Simulation summary

Q: What does SCAN give for Ti6AgTe2 (P-62m)?
A: The calculated band gap is 0.0 eV.

Task: estimate the DD-RSH-CAM result for high-temperature tetragonal NbPO$_5$ ((100) plane strained biaxially by -0.8%).
Answer: calculated smallest direct gap 7.066 eV

Q: What does LDA give for Y$_{10}$BC (#12)?
A: The density of states within about 0.4 eV of the Fermi level is 1.328 states/eV per atom.

Task: estimate the HSE06 result for TlZr$_4$Sc (#65).
Answer: calculated band gap 0.0 eV